First-principles data

| formula | space group | functional | B_0 [GPa] |
|---|---|---|---|
| Rb2AgRhCl6 | P-3m1 | DFT (PBEsol) | 12 |